Simulation summary

* β-Ga2O3, C at the O position paired with Zn at the Ga position (CO–ZnGa), charge 0, spin 1/2, on the Ga site with 4 O at a mean 1.84 Å and the O site with 3 Ga at a mean 1.87 Å, about C1 symmetry, nucleus: O with 1 C at 1.46 Å and 2 Ga at 2.00 Å, 1.46 Å from the atom with the most spin: hybrid DFT (HSE06) smallest-magnitude principal value of the ¹⁷O hyperfine tensor 1.83 MHz, intermediate-magnitude principal value of the ¹⁷O hyperfine tensor 3.62 MHz, ¹⁷O principal hyperfine coupling constant (largest in magnitude) -30.2 MHz, core-polarization contribution to the ¹⁷O isotropic hyperfine coupling constant 7.28 MHz
* single W atom adsorbed on a pseudomorphic Ag bilayer on Pt(111): transition-state theory on PBEsol (remark: not checked against measurements; the added element's arrangement is assumed; only a scale, as the barrier is under 3 kT) single-path hopping rate in the most favourable direction at 25 °C 4.9e+11 s⁻¹, single-path hopping rate in the most favourable direction at 100 °C 6e+11 s⁻¹, single-path hopping rate in the most favourable direction at 250 °C 7.6e+11 s⁻¹, single-path hopping rate in the most favourable direction at 400 °C 8.6e+11 s⁻¹
* WCl6_ads + AlH3_ads → WCl5_ads + AlH3Cl_ads over W(110): RPBE//rev-vdW-DF2 (remark: this method puts whole depositions too far uphill) Δ_rE for separately adsorbed species -3.47 eV
* O vacancy with added H near the Al2SiO5/GaN(0001) interface, 0.8 Å inside the a-Al2SiO5 layer, measured from interface 1 with the Ga-face (0001) of GaN: hybrid DFT (HSE06) (remark: one site in one model; the passivant doesn't stay bonded at the defect) integrated spin density in charge state +2 1 Bohr magnetons, nearest-neighbor distance of the H atom, to O, charge state +2 0.983 Å, IAO charge of the H atom, charge state +2 0.38 e, maximum on-site spin moment from Hirshfeld partitioning, on Ga, charge state +2 0.46 Bohr magnetons
* β-Si3N4, C at the Si position paired with Hf at the Si position (CSi–HfSi), net spin moment: 0 μB for charge 0, 1 μB for charge -1: DD-r²SCAN transition level ε(0/-1) measured from the VBM 3.94 eV, transition level ε(0/-1) measured down from the CBM 3.01 eV
* hydroxylated monoclinic HfO2(-111) surface (2.3 terminal OH/nm², 2.3 bridging OH/nm²), F atom (in F3S; bonded to S; F-S 1.59 Å; one of 2 alike) of reacted SF4 (split into F3S (on O) and F (on Hf)), at a coverage of 0.76/nm²: PBEsol ΔSCF on r²SCAN+rVV10 geometries (remark: not checked against measurements; other products may be lower) F 1s binding energy shift with respect to the mean F bonded to S in the free SF4 molecule (4 atoms) -1.65 eV
* α-Al2O3 [R-3c], Mo on Al's site, net spin 0 μB at charge +3 and 1 μB at charge +2: DD-r²SCAN (remark: such values missed their lab check) E_rel (q = +3, from the q = +2 geometry) 1.28 eV, dimensionless Huang–Rhys coupling constant S for the defect relaxing in charge state +3 from its charge +2 geometry 16, 1D effective phonon energy ħΩ, charge +3, +3/+2 CCD 70 meV, E_rel (q = +2, from the q = +3 geometry) 1.33 eV, dimensionless Huang–Rhys coupling constant S for the defect relaxing in charge state +2 from its charge +3 geometry 17, 1D effective phonon energy ħΩ, charge +2, +3/+2 CCD 69 meV
* rutile GeO2, Li at the Ge position (LiGe): DD-RSH-CAM (remark: a further charge may be stable) maximum stable charge state, q_max 1 e, q_min (lowest stable charge state) -3 e
* the reaction Ni(tmeda)Cl2* → Ni(CH3N(CH2)CH2CH2N(CH3)CH3)Cl2* + H* on Al/Ni-terminated NiAl(110) precovered with 21.9 Ni per nm², 1.64 nm² cell, tmeda: tetramethylethylenediamine: harmonic transition-state theory on optB88-vdW//rev-vdW-DF2 (remark: the same calculation in rev-vdW-DF2 missed its lab check on clean surfaces' barriers; the program warned about an electronic state; an adsorbed state may be short-lived; may be too fast, as any rise to the separated fragments isn't counted) log10 k_f(200 °C) in s⁻¹ 5.5, log10 k_f(300 °C) in s⁻¹ 6.7, log10 k_f(400 °C) in s⁻¹ 7.6
* rock-salt MgO:(Li,F) with 1 Li_Mg and 1 F_O in 16 formula units, stress-free I4mm structure, most stable ordering found, pseudocubic frame with a ≤ b ≤ c: DFT-PBEsol (remark: not checked against measurements) cell parameter a 4.202 Å, lattice constant b 4.215 Å, unit cell parameter c 4.215 Å, formula-unit volume 18.66 Å³
* Sn ad-cluster of 6 atoms on Ag(111), lowest in energy among the heaped or upright isomers: r²SCAN+rVV10 minimum Sn–Sn distance within the cluster 3.05 Å, shortest interatomic distance to Ag in the surface 2.76 Å, total Bader charge of the cluster 0.67 e, total Hirshfeld spin moment of the cluster 0.0 Bohr magnetons, adhesion energy from a single-point free-cluster reference at the supported geometry (positive if bound) 7.53 eV
* cleavage of the Si–C bond in Si(OSiH3)(OH)2-CH3, a molecular model of low-k organosilicate glass, by the NH2O⁻ ion in water, 3 additional explicit water molecules, 1 M etchant, associative mechanism: PBE0-D3(BJ)/SMD//B3LYP-D4 (remark: this method missed its lab check; B3LYP-D4 and ωB97M-V disagree, so the saddle may be misplaced) largest free energy barrier at 25 °C measured from the reactants or any preceding minimum 154.3 kJ mol⁻¹, base-10 logarithm of the per-bond Eyring rate in s⁻¹ at 25 °C and an etchant concentration of 1 mol L⁻¹ -14.2
* *CH3CH2I → *CH3CHI + *H on Ir(111) predosed with fluorine to 11.6 atoms nm⁻², A = 1.03 nm²: harmonic transition-state theory on optB88-vdW//rev-vdW-DF2 (remark: the same calculation in rev-vdW-DF2 missed its lab check on clean surfaces' barriers) log10 k_f(200 °C) in s⁻¹ 4.0, log10 k_f(300 °C) in s⁻¹ 5.3, log10 k_f(400 °C) in s⁻¹ 6.3, common logarithm of the rate constant of the back reaction in s⁻¹ per site, at 300 °C and unit coverages 5.6
* Y_Hf in a stack of (010)-oriented m-HfO2 between (001)-oriented TiN electrodes with an O excess of 7.5 nm⁻², within the monoclinic HfO2 layer, d = 3.1 Å from the electrode's outermost plane, interface 1, 7 O neighbours, 9.4×10¹³ cm^-2: LAK (remark: one site in one model; includes a wider rearrangement of the stack; only its sign was checked against measurements) electron barrier shift (positive for an increase in effective work function) 0.14 eV
* polar orthorhombic (Pca21) HfO2 with Sc on 6.25% of the cation sites and compensating vacancies on 1.56% of the O sites, film constrained in plane to the (111) net of the polar phase, biaxially strained by -2%, own lowest-energy orientation, alloy modeled by one Hf30Sc2O63 SQS: DFT-PBEsol (remark: not checked against measurements) energy referenced to the polar Pca21 film -1.1 meV per formula unit
* TiSi2 [Fddd], Cd on Ti's site, rich limits set by the pure elements or spontaneous vacancies, ignoring other compounds: DFT (r2SCAN) (remark: not checked against measurements) defect formation energy of dissolved Cd, Ti-rich chemical potentials, bulk Cd reference 4.25 eV, defect formation energy of dissolved Cd, Si-rich chemical potentials, bulk Cd reference 2.66 eV
* threefold-coordinated Si atom with one dangling bond and three Si neighbours, near the interface between Al2O3 and Si(001), 0.5 Å into the Si from interface 2, the lower (001) face of Si against Al2O3, total charge 0, reaction: Si-H + HF → Si-F + H2: HISS (remark: one path at one site in one model; not checked against measurements) activation barrier in the forward direction 1.52 eV, reverse activation energy 2.08 eV, ΔE = E_final − E_initial -0.56 eV
* (101) surface of α-cristobalite SiO2 with 4.9 Q³ silanols/nm², band of the Si-O stretch of OH bonded to Si (mixed with the motion of the slab's own bonds; 3 modes per cell) at the reacting site after the step O-HfCl3* + O → O-HfOCl2* + Cl (earlier: HfCl4 binds at O-H and loses Cl as HCl), simulation cell of 1.6 nm²: r²SCAN+rVV10 (remark: not checked against measurements; the product may have lower forms) per-cell infrared absorption intensity for light polarized normal to the surface 12 km/mol
* polar orthorhombic (Pca21) ZrO2 with V on 12.5% of the cation sites and N on 6.25% of the anion sites, zero pressure, single Zr28V4O60N4 SQS realization, uniform (no nucleation or domain walls) switching through the tetragonal phase: DFT-PBEsol (remark: the same calculation in r2SCAN+rVV10 missed its lab check; the polar phase is strongly distorted; a more distorted form of the stress-free polar phase is lower; real films switch at far lower fields) ideal coercive field from the steepest point of the switching energy profile, forward 19.4 MV/cm, intrinsic coercive field from the maximum slope of the switching path, backward 13.7 MV/cm
* Si(111), with one H on each top Si atom, after 7.8 exchanges per nm² of H for F, one impact of a neutral 25 eV Ar atom, incident along the normal, aimed at a point 0.1 Å from the highest Si atom, on a line that passes 0.10 Å from F 1.6 Å above the top and 0.10 Å from Si at the top, slab at 0 K, depths below the host's highest atom, negative above it: r²SCAN molecular dynamics (remark: one trajectory, not a mean) projectile kinetic energy at 91.9 fs 0.48 eV, projectile kinetic energy at 132.7 fs 0.42 eV, projectile kinetic energy at 174.7 fs 0.38 eV, projectile kinetic energy at 216.7 fs 0.42 eV, projectile kinetic energy at 258.7 fs 0.45 eV, projectile kinetic energy at 300.7 fs 0.45 eV
* zircon-type HfSiO4, F at the O position paired with F at the O position (FO–FO), charge +1, spin 1/2, about C2 symmetry, nucleus: O with 1 Si at 1.63 Å and 2 Hf at 2.12 to 2.26 Å, 3.49 Å from the atom with the most spin, mean of 2 alike: r²SCAN on HSE06 geometries (remark: this charge is never the stable one; in a test radical the isotropic part was over 25% off the all-electron value) Fermi contact hyperfine coupling a_iso of ¹⁷O -1.39 MHz, uniaxial hyperfine constant b of the oxygen-17 nucleus (A∥ = a + 2b) -0.60 MHz
* amorphous Sc2O3 network, one H2 molecule, at one cell's bottleneck, in a ring of 3 Sc and 3 O atoms, centred 1.83 Å from the nearest atom of the undisturbed glass, closest contact H to O 1.87 Å, at the transition state: r²SCAN+rVV10 (remark: a learned potential made the glass; bonds of the glass change; for the intact gas, which may also react with the glass) q_Bader(molecule) -0.04 e, molecular bond distance d_mol 0.747 Å, max. glass-atom displacement 0.43 Å, glass deformation energy E_def 0.64 eV
* amorphous In-Ga-Zn oxide (In:Ga:Zn = 2:1:2), O atom (neighbours Zn at 1.96 Å (which has 4 O), Ga at 2.04 Å (5 O), In at 2.11 Å (6 O), Zn at 2.24 Å (5 O); 3.94 Å from the defect) at an O vacancy holding two H (charge 0; as two H on metals; the missing O was bonded to 2 In and 1 Zn; nearest metals Zn at 2.0 Å, In at 2.1 Å, Zn at 2.9 Å, In at 3.1 Å and Zn at 3.4 Å): HSE06 on r²SCAN geometries (remark: such values missed their lab check; a learned potential made the glass; includes a lasting rearrangement of the glass) ¹⁷O quadrupole coupling C_Q (eQV_zz/h) 3.25 MHz, asymmetry parameter of the nuclear quadrupole interaction 0.67
* polar orthorhombic (Pca21) HfO2 with In on 6.25% of the cation sites and compensating vacancies on 1.56% of the O sites, clamped to the polar phase's (111) plane at -2% biaxial strain, in its own lowest orientation, one quasi-random Hf30In2O63 cell: DFT (r2SCAN) (remark: not checked against measurements) pseudocubic lattice parameter, shortest axis 5.015 Å, intermediate pseudocubic lattice parameter 5.038 Å, max(a_pc, b_pc, c_pc) 5.210 Å
* otherwise clean GaP(110), reaction Cl* + H* → HCl(g) (recombinative desorption) at two bonded surface atoms (Ga-Cl and P-H), 1.25 nm² cell: HSE06-D3(BJ)//r²SCAN+rVV10 (remark: not checked against measurements) reaction energy to the separated products 1.62 eV, ΔE_r to the adsorbed state, before desorption 1.23 eV, ΔE for desorption of the volatile product 0.39 eV
* gas-phase addition MoOCl4 + SiH3N(CH3)2 → Mo(N(CH3)2)(SiH3O)Cl4: PW6B95-D3(BJ)//ωB97X-D3(BJ) (remark: not checked against measurements) activation enthalpy at 298 K relative to the separated reactants on the singlet surface 56.6 kJ mol⁻¹
* solid Ba(C5Me5)2(thf)2, molecular crystal, space group C2/c, 4 formula units per primitive cell: r²SCAN+rVV10//rev-vdW-DF2 (remark: the same calculation in rev-vdW-DF2 missed its lab check on differences between like compounds; melting and decomposition are ignored) base-10 logarithm of the vapor pressure in Pa at 25 °C -13.4, base-10 logarithm of the vapor pressure in Pa at 200 °C -1.0, base-10 logarithm of the vapor pressure in Pa at 250 °C 1.0, base-10 logarithm of the vapor pressure in Pa at 300 °C 2.6, T_subl at p_sat = 1 Torr 557 K
* the reaction SiH3N(C(CH3)(NCH(CH3)2))(CH(CH3)2)* → SiH2N(C(CH3)(NCH(CH3)2))(CH(CH3)2)* + H* on Co/Si-terminated CoSi2(110): rev-vdW-DF2 (remark: this method missed its lab check; it probably has a faster way to split) energy of the activated complex relative to the reactant in the gas phase -0.19 eV
* Ni [Fm-3m], self-supporting film (orientation (100), thickness 2.94 nm), 17-layer slab at 300 K, current in the [001] direction: r²SCAN on rescaled PBEsol geometries (remark: not checked against measurements) conductance per unit width in the ballistic limit (Fermi energy shifted by -0.2 eV) 53.7 G₀/nm, conductance per unit width in the ballistic limit (Fermi energy shifted by -0.1 eV) 54.8 G₀/nm, conductance per unit width in the ballistic limit (Fermi energy shifted by +0.1 eV) 60.8 G₀/nm, conductance per unit width in the ballistic limit (Fermi energy shifted by +0.2 eV) 57.5 G₀/nm
* the reaction SiH2I2* → SiHI2* + H* on Co/Si-terminated CoSi(100) precovered with 0.6 iPr-dad per nm², 1.56 nm² cell, iPr-dad: 1,4-diisopropyl-1,4-diazabutadiene: harmonic transition-state theory on r²SCAN+rVV10//rev-vdW-DF2 (remark: the same calculation in rev-vdW-DF2 missed its lab check on clean surfaces' barriers; an adsorbed state may be short-lived; the slab's lower magnetic state isn't used) common logarithm of the rate constant of the back reaction in s⁻¹ per site, at 300 °C and unit coverages 8.0
* MgZn7Se8 [F-43m], Mn on Zn's site, an ordered alloy, on the 4b site with 4 Se neighbours at a mean 2.47 Å: hybrid DFT (HSE06) minimum Mn–Se interatomic distance in charge state 0 2.52 Å, manganese displacement from the lattice site in the 0 charge state 0.01 Å
* acid hydrolysis of the Si–Ge bond in the SiGe cluster model SiH3-GeH3 by aqueous H3O⁺, 3 additional explicit water molecules, 1 M etchant, direct pathway without adduct formation: DLPNO-CCSD(T)/CBS//B3LYP-D4 plus ωB97M-V/SMD solvation (remark: this method missed its lab check; the change with temperature is unreliable; probably too high, as the hydronium must stay beside the bond; ωB97M-V's barriers for Ge and SiGe are far above those from measured etch rates) base-10 logarithm of the per-bond Eyring rate in s⁻¹ at 80 °C and an etchant concentration of 1 mol L⁻¹ -14.0, base-10 logarithm of the per-bond Eyring rate in s⁻¹ at 160 °C and an etchant concentration of 1 mol L⁻¹ -10.7